Computed values

NiRhPdAl [F-43m] by DFT (r2SCAN) → ω_p 1.41 eV, Fermi-surface rms average of v_F 1.36 ×10⁵ m/s, ρ_0 × λ 42.0 ×10⁻¹⁶ Ω m²
KMo2O2Cl6 [#12] by r²SCAN+U+rVV10 → ω_p 1.89 eV, Fermi-surface rms average of v_F 3.79 ×10⁵ m/s, ρ_0 × λ 63.3 ×10⁻¹⁶ Ω m², lowest plasma frequency ω_p 0.00 eV, max. plasma freq. 3.26 eV, figure of merit ρλ along the optimal transport axis 21.9 ×10⁻¹⁶ Ω m²
NbCoRhPd [#47] by DFT (r2SCAN) → ω_p 3.52 eV, Fermi-surface rms average of v_F 3.96 ×10⁵ m/s, ρ_0 × λ 19.5 ×10⁻¹⁶ Ω m², lowest plasma frequency ω_p 2.61 eV, max. plasma freq. 4.00 eV, figure of merit ρλ along the optimal transport axis 14.0 ×10⁻¹⁶ Ω m²
FeRhIr2 [#25] by DFT (r2SCAN) → ω_p 4.78 eV, Fermi-surface rms average of v_F 3.57 ×10⁵ m/s, ρ_0 × λ 9.06 ×10⁻¹⁶ Ω m², lowest plasma frequency ω_p 2.96 eV, max. plasma freq. 6.53 eV, figure of merit ρλ along the optimal transport axis 5.56 ×10⁻¹⁶ Ω m²